Calculated properties

Ag8Bi7ScF32 in #139; r2SCAN0; total magnetic moment per atom 0.00 μB/atom
dolomite-type MgSn(BO3)2; r2SCAN; total magnetic moment per atom 0.00 μB/atom